{"compound": "Ti2Tc", "space_group": "I4/mmm", "method": "DFT (r2SCAN)", "volume [Å³ per atom]": 15.9}
{"compound": "HPOF2", "space_group": "Pnma", "method": "r2SCAN+rVV10", "density [g/cm³]": 2.36, "energy above competing phases [meV/atom]": 37, "cohesive energy [eV/atom]": 4.10}